DFT results

| compound | case | method | remark | result |
|---|---|---|---|---|
| Ge(001)-(2×1) with all other surface sites capped by Cl | reaction Si2H6(g) → Si2H5* + H* (dissociative adsorption) at the two atoms of one dimer (bare Ge and bare Ge), slab model with a 2.56 nm² lateral cell | rev-vdW-DF2//r2SCAN+rVV10 | r2SCAN+rVV10 missed its lab check on barriers | activation energy with respect to the adsorbed reactant 0.87 eV; transition state energy with respect to the isolated reactants 0.01 eV; reverse activation barrier E_a(rev) 1.40 eV; overall energy barrier (largest rise from any state to a later one) 0.87 eV |
| Si0.5Ge0.5(100)-(2×1), with one H on each dimer atom | etch step (*GeH)(*Si)2SiH + HF(g) → (*Si)2SiHF + *GeH2 (HF breaking the Si-Ge dimer bond), at the Si that starts bonded to H at 1.49, Si at 2.35, Si at 2.36 and Ge at 2.46 Å, whose 2.46 Å bond breaks, 1.22 nm² cell | r2SCAN+rVV10 | this method missed its lab check on barriers; one random arrangement of the alloy | reaction barrier measured from the adsorbed initial state 1.41 eV; barrier height relative to the separated reactants 1.21 eV; backward barrier 2.38 eV |
| Re(0001) with 3.8×10¹⁴ F/cm² on its terrace | etch step *ReO3 + *F → ReO3F(g) (the Re is an adatom, and takes F from the terrace), periodic surface cell, 1.05 nm² in area | r2SCAN+rVV10 | not checked against measurements; a higher saddle may lie on the way; the products lie above the transition state; the saddle covers only part of the step | E_a 0.56 eV; E_a,overall (largest rise from any state to a later one, incl. desorption) 3.62 eV |
| clean (2×2)-reconstructed GaN(000-1) with gallium adatoms | reaction C3H8(g) → CH(CH3)2* + H* (dissociative adsorption; CH(CH3)2 goes to the Ga adatom and H to the N rest atom) at an adatom and the nearest rest atom (bare Ga and bare N), slab model with a 1.05 nm² lateral cell | r2SCAN+rVV10 | this method missed its lab check on barriers | activation energy with respect to the adsorbed reactant 1.11 eV; transition state energy with respect to the isolated reactants 0.62 eV; reverse activation barrier E_a(rev) 3.21 eV; overall energy barrier (largest rise from any state to a later one) 1.11 eV |
| amorphous SiO2 with 4.1 OH per nm² | etch step (*O)2Si(OH)2 + H2O(g) → (*O)Si(OH)3 + *OH (H2O breaking the Si-O back bond; once the site has reacted with 1 H2O), at the Si that starts bonded to O at 1.61, O at 1.63, O at 1.63 and O at 1.63 Å, whose 1.63 Å bond breaks, 1.45 nm² cell | HSE06-D3(BJ)//r2SCAN+rVV10 with a CCSD(T) cluster correction | r2SCAN+rVV10 missed its lab check on barriers; one patch of a glass that a learned potential made; one site of one small amorphous model; the surface is metastable, as it has a lower form | reaction barrier measured from the adsorbed initial state 1.82 eV; barrier height relative to the separated reactants 1.11 eV; backward barrier 1.25 eV |
| adsorbate-free amorphous InGaZnO4 | etch step *In + *OH + HF(g) → *In-F + H2O(g) (HF turning OH into H2O, with its F going to In; once the site has reacted with 1 HF), periodic surface cell, 1.16 nm² in area | HSE06-D3(BJ)//r2SCAN+rVV10 | not checked against measurements; one patch of a glass that a learned potential made | reaction barrier with respect to the adsorbed reactant 0.24 eV; TS energy relative to separated reactants -0.15 eV; reverse barrier from the adsorbed products 0.17 eV; E_a,overall (largest rise from any state to a later one, incl. desorption) 0.40 eV |
| a-TiO2 (4.1 OH/nm²) | reaction C6H11* + H2 → C6H12 + H* at a full inhibitor layer of 3-hexyne (bound by hexyne + H* → C6H11*; 2.7 per nm²), 1.46 nm² of surface per supercell | optB88-vdW//r2SCAN+rVV10 | r2SCAN+rVV10 missed its lab check on layers' densities and losses; one patch of a glass that a learned potential made | energy barrier with respect to the adsorbed state 3.13 eV; TS energy relative to separated reactants 3.03 eV; final-state energy with products adsorbed, relative to reactants at infinite separation -0.69 eV; ΔE, separated reactants → separated products 0.12 eV; desorption energy of the gaseous by-product 0.80 eV |
| hydroxyl-covered (0001) face of hexagonal La2O3 with an areal density of 10.0 OH nm⁻² | reaction O-HfCl3* + H2O → O-HfCl2(OH)* + HCl (co-reactant's ligand exchange; following O-H* + HfCl4 → O-HfCl3* + HCl; the grafted Hf is bonded to one O and two OH of the surface), slab model with a 1.20 nm² lateral cell | ωB97M-V//r2SCAN+rVV10 | r2SCAN+rVV10 missed its lab check on barriers; a higher saddle may lie on the way; a lower path may exist; the barrier may be largely the molecule's release from another site | activation energy with respect to the adsorbed reactant 1.81 eV; transition state energy with respect to the isolated reactants 0.92 eV; reverse activation energy from an intermediate 1.42 eV |
| amorphous MoO3 with an OH density of 4.1 nm⁻², as a model of native Mo oxide | reaction O-H* + Ru(dmpd)2 → O-Ru(dmpd)* + Hdmpd (Ru(dmpd)2 = bis(2,4-dimethylpentadienyl)ruthenium), 1.46 nm² of surface per supercell | rev-vdW-DF2//r2SCAN+rVV10 | r2SCAN+rVV10 missed its lab check on barriers; a structure isn't fully relaxed; from a constrained structure, not a true saddle; includes a surface proton's move; its electronic state is in doubt; one patch of a glass that a learned potential made | energy barrier with respect to the adsorbed state 1.35 eV |
| Si(100)-(2×1):H with one H per dimer atom | etch step (*O)2(*SiH)SiF + HF(g) → (*O)(*SiH)SiF2 + *OH (HF breaking the Si-O back bond; O inserted in two of its back bonds), simulation box with 1.18 nm² in-plane area | HSE06-D3(BJ)//r2SCAN+rVV10 with a ωB97M-V cluster correction | r2SCAN+rVV10 missed its lab check on barriers | reaction barrier measured from the adsorbed initial state 0.95 eV; barrier height relative to the separated reactants 0.62 eV; backward barrier 1.10 eV |
| clean TiN(100) | etch step *NH2 + *NH → *N + NH3(g) (NH3 forming from NH2 and a neighbouring NH; once the site has reacted with 3 HCl), periodic surface cell, 1.16 nm² in area | RPBE//r2SCAN+rVV10 | not checked against measurements; a higher saddle may lie on the way; its electronic state is in doubt; the initial surface may have a lower form; the saddle covers only a later part of the step | barrier height measured from the initial state of the reaction path 0.25 eV; E_a,overall (largest rise from any state to a later one, incl. desorption) 0.68 eV |
| Cu2O(100) with 5.6 bridging OH per nm² (a model of copper's native oxide) | reaction HfI4 → HfI3* + I* (with one of the surface's OH pulled off it and onto the Hf in the product's settled form), 1.43 nm² cell | rev-vdW-DF2//r2SCAN+rVV10 | r2SCAN+rVV10 missed its lab check on barriers; a lower path may exist; includes a rearrangement of the surface; the saddle covers only part of the step | energy barrier with respect to the adsorbed state 0.47 eV |
| biaxially strained (−1.5%) clean Si(001)-(2×1) | reaction In (adatom) + Si (top layer) → In (top layer) + Si (adatom) (an adatom's exchange into the top layer), slab model with a 2.29 nm² lateral cell | HSE06-D3(BJ)//r2SCAN+rVV10 | not checked against measurements | E_a 1.98 eV; reverse activation barrier E_a(rev) 0.91 eV |
| a-Si3N4 with 4.3 NH2/nm² and 4.3 NH/nm² | reaction C2H3O2* + H2O → AcOH + OH* at a full inhibitor layer of acetic acid (bound by AcOH + NH2* → C2H3O2* + NH3; 4.3 per nm²), 1.16 nm² of surface per supercell | rev-vdW-DF2//r2SCAN+rVV10 | r2SCAN+rVV10 missed its lab check on layers' densities and losses; its edge-sharing tetrahedra may be unusually reactive; one patch of a glass that a learned potential made; the saddle covers only part of the step; the slab has a lower form; the top comes before the co-reactant splits | energy barrier with respect to the adsorbed state 0.89 eV; TS energy relative to separated reactants 0.32 eV |
| non-crystalline AlF3 | ligand transfer F* + SiCl4 → Cl* + SiFCl3, which hands Cl to a top Al atom (originally bonded to 5 F), periodic surface cell, 1.39 nm² in area | RPBE//r2SCAN+rVV10 | r2SCAN+rVV10 missed its lab check on barriers; a higher saddle may lie on the way; one site of one small amorphous model; the barrier may be largely the molecule's release from another site | reaction barrier with respect to the adsorbed reactant 0.96 eV; TS energy relative to separated reactants 1.14 eV; reverse barrier from the adsorbed products 1.03 eV; E_a,overall (largest rise from any state to a later one, incl. desorption) 1.14 eV |
| otherwise clean (110)-oriented GaAs surface | reaction PH3(g) + CH3* → PH2* + CH4(g) (exchange with a surface group; the molecule's H atom bonds to the surface group's C atom, and the rest of the molecule stays on the surface) at a surface Ga atom, H adsorbed on a neighbouring As atom, 1.35 nm² slab cell | r2SCAN+rVV10 | not checked against measurements | activation energy with respect to the adsorbed reactant 1.19 eV; transition state energy with respect to the isolated reactants 0.29 eV; reverse barrier from the adsorbed products 1.23 eV |
| H-covered 4H-SiC(0001) with one adatom bound to each topmost Si | etch step (*C)3SiH + I(g) → (*C)3Si• + HI(g) (I• taking H), simulation box with 0.98 nm² in-plane area | RPBE//r2SCAN+rVV10 | r2SCAN+rVV10 missed its lab check on barriers; no saddle was found; on the hexagonally stacked one of this polytype's two terraces; semilocal DFT tends to lower or remove radicals' barriers | reaction barrier measured from the adsorbed initial state 0.49 eV |
| clean (2×1)-reconstructed Si0.75Ge0.25(001) under −1.0% epitaxial strain, matched to Si | reaction SiH2Cl2(g) → SiHCl2* + H* (dissociative adsorption) at the two atoms of one dimer (bare Ge and bare Ge), slab model with a 2.36 nm² lateral cell | r2SCAN+rVV10 | this method missed its lab check on barriers; one random arrangement of the alloy | activation energy with respect to the adsorbed reactant 0.59 eV; transition state energy with respect to the isolated reactants 0.12 eV; reverse activation barrier E_a(rev) 1.92 eV; overall energy barrier (largest rise from any state to a later one) 0.59 eV |
| bare Ru(0001) | reaction WF4* → WF3* + F* (further dissociation; following WF6 → WF5* + F* and then WF5* → WF4* + F*; the grafted W is bonded to three Ru of the surface), 1.01 nm² cell | r2SCAN+rVV10 | not checked against measurements | E_a 1.08 eV; reverse activation barrier E_a(rev) 0.19 eV |
| hydroxylated cubic bixbyite In2O3(111) with 3.4 bridging OH groups per nm² | reaction O-H* + SiH(NMe2)3 → O-SiH(NMe2)2* + HNMe2 (first ligand exchange), slab model with a 1.78 nm² lateral cell | HSE06-D3(BJ)//r2SCAN+rVV10 | r2SCAN+rVV10 missed its lab check on barriers | activation energy with respect to the adsorbed reactant 0.47 eV; transition state energy with respect to the isolated reactants -0.74 eV; reverse barrier from the adsorbed products 1.39 eV; E_a,overall incl. desorption (largest energy increase from any state to a later one) 0.49 eV |
| bare (111) face of copper | reaction Hacac → acac* + H* (by O-H scission; Hacac = acetylacetone (enol)), 0.88 nm² of surface per supercell | rev-vdW-DF2//r2SCAN+rVV10 | r2SCAN+rVV10 missed its lab check on barriers | energy barrier with respect to the adsorbed state 1.08 eV; TS energy relative to separated reactants 0.54 eV |
| non-crystalline Al2SiO5 | reaction Si-O + HF → Si-F + H-O of one molecule with one Si-O bond, one representative site, d(Si–O) = 1.63 Å, ∠Si–O–Si = 170°, attacked Si bound to 4 O, leaving O to 2 Si | rev-vdW-DF2 on r2SCAN+rVV10 geometries | barely checked against measurements; a learned potential made the glass; other bonds change too; probably about 0.2 eV too low, to judge by coupled cluster on molecules; the search is unsure in glasses with a metal; the highest of 2 saddles; includes the molecule's move from another atom, where it may react more easily | activation barrier ΔE‡ referenced to the molecule's most stable precursor state at the bond 1.33 eV |
| clean Si(001)-2×1, strained by +3.0% in its plane | reaction Sn (second layer) + Si (top layer) → Sn (top layer) + Si (second layer) (direct exchange between the top two layers; the two bonded atoms swap places directly, with no adatom or vacancy to help), 2.51 nm² cell | r2SCAN+rVV10 | not checked against measurements | E_a 1.42 eV; reverse activation barrier E_a(rev) 1.89 eV |
| amorphous Al2O3 with 7.2 OH per nm² | reaction C5HF6O2* + H* → Hhfac at a full inhibitor layer of hexafluoroacetylacetone (enol) (bound by Hhfac + OH* → C5HO2F6* + H2O; 2.7 per nm²), 1.11 nm² cell | HSE06-D3(BJ)//r2SCAN+rVV10 | r2SCAN+rVV10 missed its lab check on layers' densities and losses; one patch of a glass that a learned potential made; the slab has a lower form | E_a 1.16 eV; ΔE_rxn to the adsorbed products 1.06 eV; reaction energy to the separated products 1.59 eV; desorption energy of the gaseous by-product 0.53 eV |
| non-crystalline GeO2 | reaction Ge-O + H2 → Ge-H + H-O of one molecule with one Ge-O bond, at the bond giving the lowest saddle point located | PBE0-D3(BJ) on r2SCAN+rVV10 geometries | barely checked against measurements; a learned potential made the glass; probably about 0.2 eV too low, to judge by coupled cluster on molecules; reducing the cations instead may be far more favourable | activation barrier ΔE‡ referenced to the molecule's most stable precursor state at the bond 1.49 eV |
| bare (110) face of molybdenum | reaction MoO2(acac)2 → C10H13MoO6* + H* (by C-H scission; MoO2(acac)2 = bis(acetylacetonato)dioxomolybdenum) at a full inhibitor layer of bis(dimethylamino)dimethylsilane (bound by SiMe2(NMe2)2 → SiC6H17N2* + ½ H2; 2.0 per nm²), 1.54 nm² of surface per supercell | optB88-vdW//r2SCAN+rVV10 | not checked against measurements; the adsorbed precursor is ionized, so this holds only at about one per cell; the inhibitors move aside, over an unknown barrier | energy barrier with respect to the adsorbed state 1.04 eV |
| W(110) with 3.5 Br per nm² on its terrace | etch step *WBr3 + *Br → WBr4(g) (the W is an adatom, and takes Br from the terrace), 1.13 nm² cell | RPBE//r2SCAN+rVV10 | not checked against measurements; the initial surface has a lower form; the products lie above the transition state; the saddle covers only part of the step; the saddle may be that of another motion | E_a 0.12 eV |
| Pt(111) with 8.4 F per nm² on its terrace | etch step *PtF4 + *F → PtF5(g) (the Pt is an adatom, and takes F from the terrace), 1.07 nm² cell | r2SCAN+rVV10 | not checked against measurements; a higher saddle may lie on the way; its electronic state is in doubt | E_a 0.79 eV; reverse barrier from the adsorbed products 0.49 eV |
| bare MgO(100) | etch step CH3F(g) → CH3 (on 1 O) + F (on 1 Mg) (CH3F breaking its C-F bond), 1.41 nm² cell | rev-vdW-DF2//r2SCAN+rVV10 | not checked against measurements | reaction barrier measured from the adsorbed initial state 2.07 eV; barrier height relative to the separated reactants 1.74 eV; backward barrier 1.98 eV; overall energy barrier (largest rise from any state to a later one) 2.07 eV |
| hydroxylated monoclinic ZrO2(-111), with 4.5 bridging OH per nm² | reaction O-H* + SiH(NMe2)3 → O-SiH(NMe2)2* + HNMe2 (first ligand exchange), 1.33 nm² cell | ωB97M-V//r2SCAN+rVV10 | r2SCAN+rVV10 missed its lab check on barriers; a more strongly bound state lies off this path | activation energy with respect to the adsorbed reactant 0.52 eV |
| AlN(10-10) surface with every top-layer Al capped by one NH2 and every top-layer N capped by one H | reaction N-AlMe(OiPr)* + NH3 + NH3 → N-Al(NH2)(OiPr)* + CH4 + NH3 (co-reactant's ligand exchange; following N-H* + AlMe2(OiPr) → N-AlMe(OiPr)* + CH4; the grafted Al is bonded to one N and one NH2 of the surface), slab model with a 0.93 nm² lateral cell | HSE06-D3(BJ)//r2SCAN+rVV10 | r2SCAN+rVV10 missed its lab check on barriers; a higher saddle may lie on the way; the saddle covers only a later part of the step | activation energy with respect to the adsorbed reactant 2.51 eV; transition state energy with respect to the isolated reactants 1.61 eV; reverse barrier from the adsorbed products 2.47 eV; E_a,overall incl. desorption (largest energy increase from any state to a later one) 2.51 eV |
| clean InN(11-20) surface | reaction Be (adatom) + In (top layer) → Be (top layer) + In (adatom) (an adatom's exchange into the top layer), slab model with a 1.40 nm² lateral cell | rev-vdW-DF2//r2SCAN+rVV10 | not checked against measurements | E_a 0.37 eV; reverse activation energy from an intermediate 2.76 eV; overall energy barrier (largest rise from any state to a later one) 0.43 eV |